First-principles data

F-substituted, initially bare wurtzite ZnO(101̄0) (8.9 O nm⁻² removed, 2 F added per O removed), 1.34 nm² cell | r²SCAN+rVV10 (remark: from a provisional projection) | average F-Zn ICOHP for added F bonded to 4 Zn (at least one of them more than 0.6 Å above the F) -0.87 eV | average order of the F–Zn bonds as given by ICOBI for introduced fluorine (coordinated by 4 Zn, at least one exceeding its height by more than 0.6 Å) 0.09